Calculated properties

Calculations on the SiHCl3* → SiHCl2* + Cl* step on a RhSi(011) surface (MnP type, b < a < c) terminated by Si and precovered with 12.6 Si atoms per nm² (periodic surface cell of 1.58 square nanometres) with optB88-vdW//rev-vdW-DF2 (remark: the same calculation in rev-vdW-DF2 missed its lab check on clean surfaces' barriers; the surface itself rearranges; the search may have missed a lower arrangement of the layer; the saddle is mainly another motion than the bond's breaking) yield a reverse activation energy relative to the separately adsorbed products of 1.32 eV. Calculations on an In atom (bonded to 6 O; 2.83 Å from the defect) at interstitial H (charge -1; as a hydroxyl; nearest metals In at 2.6 Å, In at 2.8 Å, In at 2.8 Å, In at 2.8 Å and In at 2.8 Å) in amorphous InZnO_x (In/Zn = 5/1) with r²SCAN (remark: such values missed their lab check, which had only other elements; a learned potential made the glass; it may ionize in a larger cell; metals trap two of the electrons, and in HSE06 such forms are almost never as stable as charge +1; includes a lasting rearrangement of the glass) yield a C_Q(¹¹⁵In) of -85 MHz and an asymmetry parameter η of the electric field gradient tensor of 0.78.